Calculated properties

formula & case & theory & remark & result \\
\hline
H-covered Si(001)-2×1 with unrebonded SB steps & reaction Ge2H6(g) + H* → GeH3* + GeH4(g) (exchange with a surface group; the molecule's Ge atom gives one of its own H atoms to the leaving group, and takes the surface's) at a surface Si atom at a step's edge, 4.73 nm² simulation cell & ωB97M-V//r²SCAN+rVV10 with a CCSD(T) cluster correction & not checked against measurements & precursor-state adsorption energy before reaction (negative = bound) -0.43 eV; energy change on going from the separated reactants to the separated products -0.05 eV; energy of the adsorbed products relative to the separated reactants, before desorption -0.32 eV; energy required to desorb the gaseous product 0.27 eV \\
α-cristobalite SiO2(101) with 4.9 single silanols per nm² & reaction O-H* + HfCp2Cl2 → O-Hf(C5H5)2Cl* + HCl (first ligand exchange), 1.63 nm² cell & rev-vdW-DF2//r²SCAN+rVV10 & not checked against measurements & precursor-state adsorption energy before reaction (negative = bound) -0.79 eV; energy change on going from the separated reactants to the separated products -0.17 eV; E(separated products, best site found) − E(separated reactants) -0.42 eV; energy of the adsorbed products relative to the separated reactants, before desorption -0.65 eV; energy required to desorb the gaseous product 0.48 eV \\